DFT results

amorphous In-Ga-O with In:Ga = 2:1, O atom (bonded to 3 In and 1 Ga; 3.20 Å from the defect) at interstitial H (charge -1; as H on metal; nearest metals In at 2.0 Å, In at 2.0 Å, Ga at 3.0 Å, Ga at 3.2 Å and In at 3.5 Å) by r²SCAN (remark: such values missed their lab check; a learned potential made the glass; usually not the lowest form at this charge; includes a lasting rearrangement of the glass) => ¹⁷O NMR quadrupolar coupling parameter C_Q 2.29 MHz, quadrupolar asymmetry parameter η_Q 0.56
amorphous In-Zn-O with In:Zn = 1:5, O atom (bonded to 4 Zn; 3.33 Å from the defect) at an O vacancy with one H 2.6 Å away (charge +1; as H on metal; the missing O was bonded to 1 In and 3 Zn; the metals nearest to the vacant site are Zn at 2.4 Å, Zn at 2.6 Å, Zn at 2.7 Å, In at 2.9 Å and Zn at 3.1 Å) by r²SCAN (remark: such values missed their lab check; a learned potential made the glass; includes a lasting rearrangement of the glass) => ¹⁷O NMR quadrupolar coupling parameter C_Q -2.60 MHz, quadrupolar asymmetry parameter η_Q 0.85
amorphous In-Ga-O with In:Ga = 1:2, O atom (bonded to 2 In and 1 Ga; 3.31 Å from the defect) at an O vacancy holding one H (charge -1; as H on metal; the missing O was bonded to 2 In and 1 Ga; nearest metals In at 1.9 Å, In at 1.9 Å, Ga at 1.9 Å, In at 3.3 Å and Ga at 3.5 Å) by r²SCAN (remark: such values missed their lab check; a learned potential made the glass; metals trap two of the electrons, and in HSE06 such forms are almost never as stable as charge +1) => ¹⁷O NMR quadrupolar coupling parameter C_Q 5.91 MHz, quadrupolar asymmetry parameter η_Q 0.40
amorphous Ga-Zn-O with Ga:Zn = 1:1, O atom (bonded to 1 Ga and 3 Zn; 3.39 Å from the defect) at an O vacancy (charge +2; the missing O was bonded to 1 Ga and 2 Zn; nearest metals Zn at 1.9 Å, Ga at 2.4 Å, Zn at 2.4 Å, Ga at 2.7 Å and Zn at 2.8 Å) by LAK on r2SCAN geometries (remark: such values missed their lab check; a learned potential made the glass) => ¹⁷O NMR quadrupolar coupling parameter C_Q -3.47 MHz
amorphous In-Ga-O with In:Ga = 1:1, O atom (bonded to 2 Ga; to 3 Ga without the defect; 2.64 Å from the defect) at an O vacancy holding one H (charge -1; as H on metal; the missing O was bonded to 2 In and 2 Ga; nearest metals Ga at 2.3 Å, In at 2.3 Å, Ga at 2.5 Å, In at 2.7 Å and Ga at 2.8 Å) by HSE06 on r2SCAN geometries (remark: such values missed their lab check; a learned potential made the glass; it may ionize in a larger cell; metals trap two of the electrons, and in HSE06 such forms are almost never as stable as charge +1) => ¹⁷O NMR quadrupolar coupling parameter C_Q 6.08 MHz
amorphous In-Zn-O with In:Zn = 2:1, O atom (bonded to 4 In at 2.14 to 2.22 Å), undefected host, quenched structure no. 4 by HSE06 on r2SCAN geometries (remark: such values missed their lab check; a learned potential made the glass) => ¹⁷O NMR quadrupolar coupling parameter C_Q -1.48 MHz
amorphous In-Zn-O with In:Zn = 5:1, O atom (bonded to 1 In and 3 Zn at 1.97 to 2.09 Å), undefected host, quenched structure no. 3 by HSE06 on r2SCAN geometries (remark: such values missed their lab check; a learned potential made the glass; the sign means little, as η is near 1) => ¹⁷O NMR quadrupolar coupling parameter C_Q -2.88 MHz
amorphous In-Ga-Zn oxide (In:Ga:Zn = 1:4:1), O atom (bonded to 2 In and 1 Ga; 2.53 Å from the defect) at interstitial H (charge -1; as H on metal; nearest metals Ga at 1.7 Å, Ga at 1.8 Å, Ga at 2.6 Å, Zn at 2.7 Å and In at 3.1 Å) by HSE06 on r2SCAN geometries (remark: such values missed their lab check; a learned potential made the glass; usually not the lowest form at this charge) => ¹⁷O NMR quadrupolar coupling parameter C_Q 4.89 MHz
non-crystalline In–Ga–Zn oxide with [In]:[Ga]:[Zn] = 3:2:1, O atom (bonded to 2 In, 1 Ga and 1 Zn; to 1 In, 1 Ga and 1 Zn without the defect; 3.34 Å from the defect) at an O vacancy (charge +2; the missing O was bonded to 1 In and 2 Ga; nearest metals Ga at 1.7 Å, In at 2.4 Å, Ga at 2.9 Å, Ga at 3.0 Å and In at 3.4 Å) by r²SCAN (remark: such values missed their lab check; a learned potential made the glass; includes a lasting rearrangement of the glass) => ¹⁷O NMR quadrupolar coupling parameter C_Q 2.59 MHz, quadrupolar asymmetry parameter η_Q 0.48
amorphous In-Zn-O with In:Zn = 1:3, O atom (bonded to 2 In and 2 Zn; 2.86 Å from the defect) at interstitial H (charge -1; as H on metal; nearest metals In at 1.8 Å, Zn at 2.5 Å, Zn at 2.6 Å, Zn at 2.7 Å and Zn at 3.2 Å) by r²SCAN (remark: such values missed their lab check; a learned potential made the glass; usually not the lowest form at this charge) => ¹⁷O NMR quadrupolar coupling parameter C_Q -2.46 MHz, quadrupolar asymmetry parameter η_Q 0.20
amorphous Ga-Zn-O with Ga:Zn = 5:1, O atom (bonded to 2 Ga and 1 Zn; 2.30 Å from the defect) at an O vacancy with one H 4.0 Å away (charge +1; as H on metal; the missing O was bonded to 3 Ga; the metals nearest to the vacant site are Ga at 1.7 Å, Ga at 2.1 Å, Ga at 2.4 Å, Ga at 3.0 Å and Ga at 3.4 Å) by r²SCAN (remark: such values missed their lab check; a learned potential made the glass; includes a lasting rearrangement of the glass) => ¹⁷O NMR quadrupolar coupling parameter C_Q 6.27 MHz, quadrupolar asymmetry parameter η_Q 0.34
amorphous Ga-Zn-O with Ga:Zn = 1:5, O atom (bonded to 4 Zn; 3.09 Å from the defect) at interstitial H (charge -1; as a hydroxyl; nearest metals Zn at 2.2 Å, Zn at 2.4 Å, Zn at 2.4 Å, Zn at 2.4 Å and Zn at 2.8 Å) by r²SCAN (remark: such values missed their lab check; a learned potential made the glass; it may ionize in a larger cell; metals trap two of the electrons, and in HSE06 such forms are almost never as stable as charge +1; includes a lasting rearrangement of the glass) => ¹⁷O NMR quadrupolar coupling parameter C_Q 1.02 MHz, quadrupolar asymmetry parameter η_Q 0.64
non-crystalline In–Ga–Zn oxide with [In]:[Ga]:[Zn] = 1:3:6, O atom (bonded to 2 Ga and 1 Zn; 2.85 Å from the defect) at an O vacancy (charge +2; the missing O was bonded to 1 Ga and 2 Zn; nearest metals Zn at 2.3 Å, Zn at 2.4 Å, Zn at 2.9 Å, Ga at 3.0 Å and Ga at 3.1 Å) by LAK on r2SCAN geometries (remark: such values missed their lab check; a learned potential made the glass; includes a lasting rearrangement of the glass) => ¹⁷O NMR quadrupolar coupling parameter C_Q 4.00 MHz
amorphous Ga-Zn oxide (Ga:Zn = 2:1), O atom (bonded to 2 Ga and 1 Zn; 3.05 Å from the defect) at interstitial H (charge -1; as H on metal; nearest metals Ga at 1.6 Å, Zn at 1.8 Å, Zn at 3.0 Å, Ga at 3.4 Å and Ga at 3.4 Å) by r²SCAN (remark: such values missed their lab check; a learned potential made the glass; usually not the lowest form at this charge) => ¹⁷O NMR quadrupolar coupling parameter C_Q 5.05 MHz, quadrupolar asymmetry parameter η_Q 0.84
non-crystalline InGaZnO4, O atom (neighbours Zn at 1.98 Å (which has 5 O), Zn at 1.99 Å (5 O), In at 2.09 Å (6 O), In at 2.40 Å (5 O); 2.6 Å from the defect) at an O vacancy holding one H (charge -1; as H on metal; the missing O was bonded to 1 In and 2 Ga; nearest metals Ga at 1.7 Å, Ga at 1.8 Å, In at 2.4 Å, Zn at 2.8 Å and Zn at 3.2 Å) by r²SCAN (remark: such values missed their lab check; a learned potential made the glass; metals trap two of the electrons, and in HSE06 such forms are almost never as stable as charge +1) => ¹⁷O NMR quadrupolar coupling parameter C_Q 2.29 MHz, quadrupolar asymmetry parameter η_Q 0.78
amorphous Ga-Zn-O with Ga:Zn = 1:2, O atom (bonded to 1 Ga and 2 Zn at 1.82 to 1.99 Å), undefected host, quenched structure no. 6 by HSE06 on r2SCAN geometries (remark: such values missed their lab check; a learned potential made the glass) => ¹⁷O NMR quadrupolar coupling parameter C_Q 4.52 MHz
amorphous In-Zn-O with In:Zn = 1:1, O atom (bonded to 3 In and 1 Zn; 2.89 Å from the defect) at interstitial H (charge -1; as H on metal; nearest metals Zn at 1.6 Å, Zn at 1.6 Å, In at 2.9 Å, In at 2.9 Å and In at 3.2 Å) by LAK on r2SCAN geometries (remark: such values missed their lab check; a learned potential made the glass; usually not the lowest form at this charge; includes a lasting rearrangement of the glass) => ¹⁷O NMR quadrupolar coupling parameter C_Q 1.58 MHz
amorphous In-Ga-Zn oxide (In:Ga:Zn = 2:3:1), O atom (bonded to 2 In and 1 Ga; 2.81 Å from the defect) at an O vacancy holding one H (charge -1; as H on metal; the missing O was bonded to 2 In, 1 Ga and 1 Zn; nearest metals In at 2.1 Å, Zn at 2.1 Å, Ga at 2.3 Å, In at 2.9 Å and Ga at 3.4 Å) by r²SCAN (remark: such values missed their lab check; a learned potential made the glass; it may ionize in a larger cell; metals trap two of the electrons, and in HSE06 such forms are almost never as stable as charge +1) => ¹⁷O NMR quadrupolar coupling parameter C_Q 5.38 MHz, quadrupolar asymmetry parameter η_Q 0.61
non-crystalline In–Ga–Zn oxide with [In]:[Ga]:[Zn] = 1:3:2, O atom (bonded to 1 In, 2 Ga and 1 Zn at 1.96 to 2.16 Å), undefected host, quenched structure no. 8 by r²SCAN (remark: such values missed their lab check; a learned potential made the glass) => ¹⁷O NMR quadrupolar coupling parameter C_Q -3.05 MHz, quadrupolar asymmetry parameter η_Q 0.70
amorphous In-Zn-O with In:Zn = 1:2, O atom (bonded to 2 In and 1 Zn at 1.95 to 2.13 Å), undefected host, quenched structure no. 4 by r²SCAN (remark: such values missed their lab check; a learned potential made the glass) => ¹⁷O NMR quadrupolar coupling parameter C_Q 3.03 MHz, quadrupolar asymmetry parameter η_Q 0.86
amorphous In-Ga-Zn oxide (In:Ga:Zn = 1:1:2), O atom (neighbours Ga at 1.85 Å (which has 4 O), Zn at 1.92 Å (5 O), In at 2.04 Å (5 O); 3.28 Å from the defect) at an O vacancy (charge 0; the missing O was bonded to 1 In, 1 Ga and 2 Zn; nearest metals Ga at 1.6 Å, In at 1.6 Å, Zn at 2.7 Å, Zn at 2.9 Å and Ga at 3.1 Å) by LAK on r2SCAN geometries (remark: such values missed their lab check; a learned potential made the glass) => ¹⁷O NMR quadrupolar coupling parameter C_Q 5.07 MHz, quadrupolar asymmetry parameter η_Q 0.22
amorphous In-Ga-Zn oxide (In:Ga:Zn = 2:1:3), O atom (bonded to 1 In, 1 Ga and 2 Zn; 3.15 Å from the defect) at an O vacancy holding one H (charge -1; as H on metal; the missing O was bonded to 3 In and 1 Zn; nearest metals In at 2.0 Å, Zn at 2.4 Å, In at 2.4 Å, In at 2.5 Å and Zn at 2.9 Å) by r²SCAN (remark: such values missed their lab check; a learned potential made the glass; metals trap two of the electrons, and in HSE06 such forms are almost never as stable as charge +1; includes a lasting rearrangement of the glass) => ¹⁷O NMR quadrupolar coupling parameter C_Q 2.63 MHz, quadrupolar asymmetry parameter η_Q 0.51
amorphous In-Ga-Zn oxide (In:Ga:Zn = 5:1:3), O atom (bonded to 3 In and 1 Zn at 2.14 to 2.19 Å), defect-free, quenched sample 6 by HSE06 on r2SCAN geometries (remark: such values missed their lab check; a learned potential made the glass) => ¹⁷O NMR quadrupolar coupling parameter C_Q -2.81 MHz
non-crystalline Ga2O3, O atom (bonded to 3 Ga; 3.46 Å from the defect) (the lower in coupling of 2 such) at interstitial H (charge +1; as a hydroxyl; nearest metals Ga at 2.3 Å, Ga at 2.3 Å, Ga at 2.5 Å, Ga at 2.5 Å and Ga at 3.1 Å) by LAK on r2SCAN geometries (remark: such values missed their lab check; a learned potential made the glass) => ¹⁷O NMR quadrupolar coupling parameter C_Q 6.07 MHz
non-crystalline In–Ga–Zn oxide with [In]:[Ga]:[Zn] = 2:1:2, O atom (bonded to 4 In; 3.94 Å from the defect) at interstitial H (charge -1; as a hydroxyl; nearest metals In at 2.6 Å, In at 2.6 Å, Zn at 2.8 Å, In at 2.9 Å and Zn at 3.1 Å) by LAK on r2SCAN geometries (remark: such values missed their lab check; a learned potential made the glass; it may ionize in a larger cell; metals trap two of the electrons, and in HSE06 such forms are almost never as stable as charge +1) => ¹⁷O NMR quadrupolar coupling parameter C_Q -2.26 MHz
amorphous In-Ga-Zn oxide (In:Ga:Zn = 2:1:1), O atom (bonded to 1 In, 1 Ga and 1 Zn; 2.73 Å from the defect) at an O vacancy with one H 2.9 Å away (charge -1; as H on metal; the missing O was bonded to 2 In, 1 Ga and 1 Zn; the metals nearest to the vacant site are Ga at 1.6 Å, In at 1.9 Å, Zn at 2.3 Å, In at 2.3 Å and Zn at 3.0 Å) by HSE06 on r2SCAN geometries (remark: such values missed their lab check; a learned potential made the glass; it may ionize in a larger cell; metals trap two of the electrons, and in HSE06 such forms are almost never as stable as charge +1) => ¹⁷O NMR quadrupolar coupling parameter C_Q 5.37 MHz
amorphous In-Ga-O with In:Ga = 1:5, O atom (bonded to 3 Ga; 3.08 Å from the defect) at an O vacancy with two H 4.2 and 7.2 Å away (charge +2; as one H on metal and a hydroxyl; the missing O was bonded to 3 Ga; the metals nearest to the vacant site are Ga at 1.9 Å, Ga at 2.2 Å, Ga at 2.3 Å, Ga at 3.0 Å and Ga at 3.0 Å) by LAK on r2SCAN geometries (remark: such values missed their lab check; a learned potential made the glass) => ¹⁷O NMR quadrupolar coupling parameter C_Q 5.99 MHz
non-crystalline In2O3, O atom (bonded to 4 In; 2.62 Å from the defect) at an O vacancy holding one H (charge +1; as H on metal; the missing O was bonded to 4 In; nearest metals In at 2.3 Å, In at 2.4 Å, In at 2.5 Å, In at 2.5 Å and In at 3.0 Å) by r²SCAN (remark: such values missed their lab check; a learned potential made the glass) => ¹⁷O NMR quadrupolar coupling parameter C_Q 2.41 MHz, quadrupolar asymmetry parameter η_Q 0.24
non-crystalline In–Ga–Zn oxide with [In]:[Ga]:[Zn] = 5:1:6, O atom (bonded to 3 In; 3.99 Å from the defect) at interstitial H (charge -1; as a hydroxyl; nearest metals Zn at 2.2 Å, Zn at 2.4 Å, In at 2.5 Å, Zn at 2.7 Å and In at 2.7 Å) by r²SCAN (remark: such values missed their lab check; a learned potential made the glass; it may ionize in a larger cell; metals trap two of the electrons, and in HSE06 such forms are almost never as stable as charge +1) => ¹⁷O NMR quadrupolar coupling parameter C_Q 5.38 MHz, quadrupolar asymmetry parameter η_Q 0.30